At the r2SCAN+rVV10 level, As$_{13}$Ga$_{13}$Ge$_5$Te$_{69}$ glass (remark: a learned potential made the glass) shows a density of 5.400 g cm⁻³, a Young's modulus of elasticity of 20.7 GPa, a mean coordination number of 2.71, an average bond length of 2.687 Å and an energy of formation of -0.0277 eV/atom.

At the r2SCAN+rVV10 level, Ge$_{32}$Se$_{43}$S$_{25}$ glass (remark: a learned potential made the glass) shows a density of 3.609 g cm⁻³, a Young's modulus of elasticity of 16.0 GPa, a mean coordination number of 2.63, an average bond length of 2.324 Å and an energy of formation of -0.224 eV/atom.

At the DFT-r2SCAN level, non-crystalline Co$_{56}$B$_{24}$Zr$_{20}$ (remark: a learned potential made the glass) shows a density of 7.659 g cm⁻³, an average bond length of 2.525 Å and an energy of formation of -0.169 eV/atom.

According to r2SCAN with HSE06's shift, Ge$_{32}$As$_{20}$Se$_{28}$Te$_{20}$ glass (remark: a learned potential made the glass; this method failed a lab check: Tauc gap, between like materials) has a calculated Tauc-plot optical bandgap of 0.843 eV.

According to r2SCAN with HSE06's shift, amorphous Zr56Hf17Si17Y10 oxide (remark: a learned potential made the glass) has a calculated Tauc-plot optical bandgap of 5.32 eV and a n at 633 nm of 2.037.

At the DFT-r2SCAN level, Ge$_{50}$As$_{18}$Se$_{32}$ glass (remark: a learned potential made the glass) shows a static k value of 18.7.

At the DFT-r2SCAN level, 69.4In$_2$O$_3$-15.7Al$_2$O$_3$-14.8WO$_3$ glass (mol%) (remark: a learned potential made the glass) shows a static k value of 15.9.

At the r2SCAN with HSE06's shift level, 66.7ZnO-21.3In$_2$O$_3$-12Ga$_2$O$_3$ glass (mol%) (remark: a learned potential made the glass) shows a n at 633 nm of 2.073.

According to r2SCAN+rVV10, As$_{10}$In$_8$P$_7$Se$_{75}$ glass (remark: a learned potential made the glass) has a density of 4.423 g cm⁻³, a Young's modulus of elasticity of 16.8 GPa, a mean coordination number of 2.50, an average bond length of 2.449 Å and an energy of formation of -0.0899 eV/atom.

At the r2SCAN with HSE06's shift level, Si$_{39}$Sb$_{10}$Te$_{51}$ glass (remark: a learned potential made the glass) shows a n at 1550 nm of 3.251.

According to r2SCAN with HSE06's shift, Ge$_{12}$Se$_{88}$ glass (remark: a learned potential made the glass) has a n at 1550 nm of 2.534.

According to r2SCAN+rVV10, Ge$_{36}$Te$_{64}$ glass (remark: a learned potential made the glass) has a density of 5.404 g cm⁻³, a Young's modulus of elasticity of 23.5 GPa, a mean coordination number of 2.76, an average bond length of 2.681 Å and an energy of formation of 0.0584 eV/atom.

At the r2SCAN+rVV10 level, 41.8Nb$_2$O$_5$-58.2ZrO$_2$ glass (mol%) (remark: a learned potential made the glass) shows a density of 4.814 g cm⁻³, a Young's modulus of elasticity of 96.1 GPa, an average cation coordination of 6.01, an average bond length of 2.041 Å and an energy of formation of -3.15 eV/atom.

According to r2SCAN with HSE06's shift, amorphous Sn62Al25Zr8Zn5 oxide (remark: a learned potential made the glass) has a calculated Tauc-plot optical bandgap of 2.99 eV and a n at 633 nm of 1.988.

At the DFT-r2SCAN level, 85.1ZnO-14.9In$_2$O$_3$ glass (mol%) (remark: a learned potential made the glass) shows a static k value of 14.4.

According to r2SCAN+rVV10, Si$_{0.57}$Al$_{0.43}$O$_{1.007}$N$_{0.519}$ glass (remark: a learned potential made the glass) has a density of 2.920 g cm⁻³, a Young's modulus of elasticity of 157 GPa, an average cation coordination of 4.16, an average bond length of 1.750 Å and an energy of formation of -2.34 eV/atom.

At the r2SCAN with HSE06's shift level, SiO$_{0.211}$N$_{1.193}$ glass (remark: a learned potential made the glass) shows a calculated Tauc-plot optical bandgap of 4.66 eV and a n at 633 nm of 1.979.

According to r2SCAN with HSE06's shift, Ge$_{34}$S$_{66}$ glass (remark: a learned potential made the glass; this method failed a lab check: Tauc gap, between like materials) has a calculated Tauc-plot optical bandgap of 2.42 eV.

According to r2SCAN+rVV10, Sb$_{20}$Ge$_{14}$S$_{66}$ glass (remark: a learned potential made the glass) has a density of 3.322 g cm⁻³, a Young's modulus of elasticity of 16.4 GPa, a mean coordination number of 2.53, an average bond length of 2.354 Å and an energy of formation of -0.221 eV/atom.

According to DFT-r2SCAN, amorphous Fe58B26Ta16 (remark: a learned potential made the glass) has a density of 9.626 g cm⁻³, a mean coordination number of 12.0, an average bond length of 2.506 Å and an energy of formation of -0.0377 eV/atom.

At the DFT-r2SCAN level, amorphous Fe76B16Y8 (remark: a learned potential made the glass) shows a density of 6.917 g cm⁻³, a mean coordination number of 12.0, an average bond length of 2.576 Å and an energy of formation of 0.0479 eV/atom.

At the r2SCAN with HSE06's shift level, Ge$_{32}$Se$_{58}$Te$_{10}$ glass (remark: a learned potential made the glass; this method failed a lab check: Tauc gap, between like materials) shows a calculated Tauc-plot optical bandgap of 1.32 eV.

At the DFT-r2SCAN level, non-crystalline Co$_{70}$Hf$_{18}$Fe$_{12}$ (remark: a learned potential made the glass) shows a density of 10.41 g cm⁻³, a mean coordination number of 12.5, an average bond length of 2.629 Å and an energy of formation of -0.0469 eV/atom.

According to r2SCAN+rVV10, 55.6HfO$_2$-33.3TiO$_2$-11.1Y$_2$O$_3$ glass (mol%) (remark: a learned potential made the glass) has a density of 7.048 g cm⁻³, a Young's modulus of elasticity of 136 GPa, an average cation coordination of 6.32, an average bond length of 2.112 Å and an energy of formation of -3.64 eV/atom.

At the r2SCAN with HSE06's shift level, 64.4ZnO-22.6MgO-7.9Ga$_2$O$_3$-5.1Al$_2$O$_3$ glass (mol%) (remark: a learned potential made the glass) shows a n at 633 nm of 1.891.

According to DFT-r2SCAN, non-crystalline Co$_{70}$B$_{22}$C$_8$ (remark: a learned potential made the glass) has a density of 8.054 g cm⁻³, a mean coordination number of 11.4, an average bond length of 2.347 Å and an energy of formation of 0.100 eV/atom.

According to r2SCAN with HSE06's shift, 86HfO$_2$·14ZrO$_2$ glass (remark: a learned potential made the glass) has a calculated Tauc-plot optical bandgap of 5.32 eV and a n at 633 nm of 2.116.

At the r2SCAN+rVV10 level, 78.8SiO$_2$-21.2Al$_2$O$_3$ glass (mol%) (remark: a learned potential made the glass) shows a density of 2.412 g cm⁻³, a Young's modulus of elasticity of 83.6 GPa, an average cation coordination of 4.07, an average bond length of 1.678 Å and an energy of formation of -3.00 eV/atom.

According to DFT-r2SCAN, amorphous Si64C17N14O5 at 2.610 g/cm³ (remark: a learned potential made the glass) has a static k value of 14.4.

At the r2SCAN with HSE06's shift level, amorphous Ti61Al39 oxide (remark: a learned potential made the glass) shows a calculated Tauc-plot optical bandgap of 4.11 eV and a n at 633 nm of 2.187.

At the r2SCAN+rVV10 level, 78.7HfO$_2$-12.4Al$_2$O$_3$-9ZrO$_2$ glass (mol%) (remark: a learned potential made the glass) shows a density of 8.011 g cm⁻³, a Young's modulus of elasticity of 148 GPa, an average cation coordination of 5.98, an average bond length of 2.052 Å and an energy of formation of -3.61 eV/atom.

According to r2SCAN+rVV10, 25.6Ga$_2$O$_3$-24.8In$_2$O$_3$-49.6ZnO glass (mol%) (remark: a learned potential made the glass) has a density of 5.927 g cm⁻³, a Young's modulus of elasticity of 106 GPa, an average cation coordination of 4.78, an average bond length of 2.020 Å and an energy of formation of -1.79 eV/atom.